Computed values

[r2SCAN+rVV10] LiPCl6 in R-3: E_f = -1.02 eV per atom
[r2SCAN+rVV10] Ta3O7F in P2/m: E_f = -3.16 eV per atom
[r2SCAN] LiMgRh3Zn in P-6: E_f = -0.30 eV per atom
[r2SCAN] ScCu2Si2 in I4/mmm: E_f = -0.53 eV per atom